We ran PBEsol on the (11-20) surface of Li2Ba2SbBi [P-6m2] (7.4 Å film) and found that its ionization energy is 3.29 eV.
When the (10-10) surface of CsIBr2 [R-3m] (11.1 Å film) is calculated with HSE12, the ionization energy is 6.84 eV.
When the (10-10) surface of MgAgCl3 [P-31m] (11.4 Å film) is calculated with LDA, the ionization energy is 7.34 eV.
We ran PBEsol+U on the (110) surface of K2NiF6 [Fm-3m] (11.4 Å film) and found that its ionization energy is 8.35 eV.